Q: What does CAM-B3LYP give for Zn₃InAlSeS₅ (space group No. 146) (remark: doubtful: it includes the strain energy of another functional's geometry)?
A: The ΔH_mix relative to Zn₃InAlSe₆ (R3) and Zn₃InAlS₆ (R3) is 0.483 meV/atom.